DFT results

Crystal	System	Theory	Remark	Net Hirshfeld spin moment on the cluster [μB]
supported Bi_4 cluster on a single layer of WSe2	energetically best arrangement flat on the substrate	r2SCAN+rVV10	the flat form isn't level	0.1